Within DFT-HSE06, a Zn antisite on the Se site in Zn3BeSe4 (I-42m) is found to have a (+2/+1) charge transition level above the VBM of 1.51 eV, a (+2/+1) charge transition level below the CBM of 1.47 eV, a (+1/0) charge transition level above the VBM of 1.71 eV, a (+1/0) charge transition level below the CBM of 1.27 eV, a (0/-1) charge transition level above the VBM of 2.31 eV and a (0/-1) charge transition level below the CBM of 0.67 eV.